First-principles data

Formula; Space group; System; Theory; Remark; Result
ordered Ga0.5Al0.5P0.5As0.5; R3m, no. 160; -; HSE; -; calculated smallest direct gap 2.125 eV
Hf2ZrSnSe8; P3m1, no. 156; shear strain of +3.6% between the [11-20] and [0001] directions; rVV10; without LO-TO splitting; highest zone-center phonon frequency 245 cm⁻¹
HgZn3STe3; P3m1; -; Stillinger-Weber (force field); -; volume 27 Å³ per atom
ordered AgBr0.2I0.8; I4/mmm, no. 139; (110)-plane biaxial strain: +2%, cell clamped out of plane; HLE17; -; calculated band gap 2.2 eV
Ti5Al2; C2/m; -; EAM (force field); doubtful: it relaxed to a cell whose proportions differ from the given one's by over 8%; "shear modulus (Hill average) 50.60 GPa; Young's modulus (Hill average) 132.4 GPa; Poisson's ratio (Hill average) 0.308; longitudinal speed of sound in a polycrystal 6.699 km/s; transverse speed of sound in a polycrystal 3.525 km/s; elastic Debye temperature 455.6 K"
ordered In0.2Ga0.8As0.8P0.2; Imm2, no. 44; -; GGA-PBEsol; -; bulk modulus 69 GPa
AlBP2; P-4m2, no. 115; uniaxially strained by -0.5% along [110]; PBEsol on HSE06 bands+SOC; doubtful; hole mobility at 300 K (across the stress, on average) 503.5 cm²/(V s)
CaPt2GaSi; I4mm, no. 107; -; AM05; -; density of states within about 0.2 eV of the Fermi level 0.494 states/eV per atom
ZrPd6Pt2; Immm; -; r²SCAN; -; "density of states within about 0.4 eV of the Fermi level 0.826 states/eV per atom; highest zone-centre vibration of the computed cell 198.6 cm⁻¹; energy of mixing from ZrPt8 and ZrPd8 in the I4/mmm structure -6.311 meV/atom"
Pb4ZnS4Se; R3m, no. 160; -; LDA; -; volume 23 Å³ per atom
TaSiP; P4/nmm, no. 129; -; HSE03; without LO-TO splitting; highest zone-center phonon frequency 470 cm⁻¹
PbSe2; I4/mcm; -0.75% biaxial strain in the (001) plane; GFN1-xTB (tight binding); -; "energy relative to the unstrained cell 1.178 meV/atom; mean in-plane stress, positive in tension -1.063 GPa"